| Compound | Functional | Length of the newly formed Ga–O bond in the first product [angstrom] | Ga-O Mayer BO (bond formed, product 1) | Ga Hirshfeld charge (first product) [e] | d(H–F) of the new bond in the second product [angstrom] | Mayer bond index for the H-F bond formed in the second product |
|---|---|---|---|---|---|---|
| the gas-phase protolysis GaF3 + H2O2 → Ga(OOH)F2 + HF | ωB97X-D3(BJ) | 1.83 | 1.26 | 0.73 | 0.93 | 0.97 |